Simulation summary

Task: estimate the PBEsol result for B2 RuAl (Pm-3m) (-1% biaxial strain in the (001) plane).
Answer: lowest optical phonon at the zone centre (negative if imaginary) 327.1 cm⁻¹

Q: What does PBEsol give for Ga2NbSbO8 (Cm)?
A: The lowest optical phonon at the zone centre (negative if imaginary) is 97.51 cm⁻¹, the mean electronic relative permittivity is 4.407 and the long-wavelength refractive index (mean over directions) is 2.099.